Simulation summary

formula	case	theory	remark	net Mo growth per cycle at 100 °C [atoms/nm²]	net Mo growth per cycle at 300 °C [atoms/nm²]
thermal ALD of Mo on Mo(110) from MoOCl3, then (CH3)3CNH2	doses: 10 Pa for 2 s then 100 Pa for 10 s, with 5 s purges	a mean-field microkinetic model on RPBE//rev-vdW-DF2 (worse than guessing on published processes)	this model missed its lab check; saturation is unsure, as dense layers rebuild the surface; no growth of Mo; that may be false, as this functional puts deposition too far uphill	0.00	0.00